Simulation summary

1. intermediate of the gas-phase reaction RuCp2 + Si(NH2)(OSiH3)3 → Ru(NH2)Cp + Si(OSiH3)3(cyclo[CHCHCHCHCH]), singlet, with both the old and the new bonds; second reactant: a molecular model of an amino group on oxide; surface modeled: silicon oxynitride: ωB97X-D3(BJ) r_Si–C (bond formed during the reaction) 1.89 Å, Mayer bond order (MBO) of the Si–C bond created during the reaction 0.94
2. amorphous indium zinc oxide with an atomic In:Zn ratio of 1:1, Zn atom (bonded to 4 O; 3.33 Å from the defect) at an O vacancy holding two H (charge 0; as two H on metals; the missing O was bonded to 3 In; nearest metals In at 1.9 Å, In at 2.3 Å, In at 2.4 Å, Zn at 3.2 Å and Zn at 3.3 Å): HSE06 on r²SCAN geometries (remark: such values missed their lab check; a learned potential made the glass; includes a lasting rearrangement of the glass) ⁶⁷Zn NQCC (C_Q) 31.9 MHz
3. the reaction cyclo[CH(O)CH2CH2CHCHCH2CH2CH]* → cod* + O* on Rh(100), cod: 1,5-cyclooctadiene: harmonic transition-state theory on r²SCAN+rVV10//rev-vdW-DF2 (remark: the same calculation in rev-vdW-DF2 missed its lab check on barriers) log10(k1/s⁻¹), forward step, T = 200 °C 3.2, log10(k1/s⁻¹), forward step, T = 300 °C 5.1, log10(k1/s⁻¹), forward step, T = 400 °C 6.4, lg(k_rev/s⁻¹) at 300 °C, site-normalised, unit coverages 0.8
4. β-Si₃N₄, Pd at the Si position (Pd_Si), charge 0, spin 1, about C1 symmetry, nucleus: Si with 4 N at 1.69 to 1.74 Å, 3.1 Å from the atom with the most spin: DFT-HSE06 (remark: the ground state is unsure; the isotropic part lacks core polarization) ²⁹Si isotropic hf coupling (Axx + Ayy + Azz)/3 -3.13 MHz, ²⁹Si anisotropic hyperfine parameter b (with A∥ = a + 2b) -0.78 MHz
5. (101)-oriented alpha-cristobalite SiO₂ with 4.9 Q3 Si-OH surface sites per nm², band of the Si-O stretch of OH bonded to Si (the lower in wavenumber of 2 such; 2 modes per cell) at the reacting site after the step O-H* + Mo(NMe2)4 → O-Mo(NMe2)3* + HNMe2, 1.6 nm² cell: DFT-PBEsol (remark: such values missed their lab check in r2SCAN+rVV10; the product may have lower forms) intensity-weighted band center in the harmonic approximation 891 1/cm
6. h-BN in P63/mmc, Al on B's site, at the measured lattice, charge -1, spin 1/2, about Cs symmetry, nucleus: Al with 3 N at 1.78 to 1.79 Å, part of the defect, 2.42 Å from the atom with the most spin: r²SCAN on HSE06 geometries (remark: this charge is never the stable one; the isotropic part lacks core polarization) ²⁷Al Fermi contact coupling A_iso 382 MHz, axial part b of the aluminum-27 hyperfine interaction (A∥ = A_iso + 2b) 28.2 MHz
7. zinc blende BeO doped with 41.7% Zn on the cation sites, stress-free, one quasi-random Be28Zn20O48 cell: DFT-r2SCAN (remark: not checked against measurements) total energy relative to the wurtzite structure -13.4 meV per formula unit
8. amorphous gallium zinc oxide with an atomic Ga:Zn ratio of 5:1, Ga atom (bonded to 5 O; 2.63 Å from the defect) at interstitial H (charge +1; as a hydroxyl; nearest metals Ga at 2.3 Å, Zn at 2.3 Å, Ga at 2.6 Å, Ga at 2.7 Å and Ga at 2.8 Å): DFT-r2SCAN (remark: such values missed their lab check; a learned potential made the glass; includes a lasting rearrangement of the glass) ⁷¹Ga quadrupole coupling C_Q (eQV_zz/h) -25.2 MHz, EFG asymmetry parameter η 0.47
9. interstitial B at the coincidence interface of tetragonal WSi2(110) with Ta-terminated WC-type TaN(0001), one solute atom per 0.71 nm², matched at 4:9 surface cells, rotated by 0.2°, TaN strained by 3.1% and 2.3%: DFT-r2SCAN (remark: this method missed its lab check; an idealized interface, with no sites tried inside the TaN; the host has moments that may be an artifact; the conductor would break within itself first) Rice-Wang ΔW_sep per solute, solute retained on the cleaved WSi₂ surface (< 0 embrittling) -0.02 eV, W_sep(segregated) − W_sep(clean) per unit area, solute on the WSi₂ fracture surface 0.00 J m⁻²
10. N₂H₄ on the dmpd-covered Ru(10-15) surface (1.2 dmpd nm⁻²), 1.69 nm² cell, dmpd: 2,4-dimethylpentadienyl: rev-vdW-DF2 (remark: this method missed its lab check on clean surfaces; the clean surface's cell may differ in width) shift in adsorption energy vs. the clean surface (positive if weaker) 0.40 eV
11. wurtzite AlN, complex formed by Hf at the Al position and Mg at the Al position (Hf_Al–Mg_Al), charge +1, spin 1/2, about Cs symmetry: DFT-HSE06 spin population summed over all Al atoms -0.01 electrons, spin population summed over all Hf atoms 0.00 electrons, spin population summed over all Mg atoms 0.03 electrons, spin population summed over all N atoms 0.98 electrons
12. bare (111)-oriented Ir, band of the rock of CH3 bonded to N (the 3rd highest in wavenumber of 3 such; 5 modes per cell) at the reacting site after the step Ti(NMe2)4 → Ti(NMe2)3* + NMe2*, 1.0 nm² cell: r²SCAN+rVV10 (remark: such values missed their lab check in r2SCAN+rVV10; the product may have lower forms) harmonic wave number of the lowest-energy mode in the band 1067 1/cm, harmonic frequency ω of the band's highest-frequency mode 1085 1/cm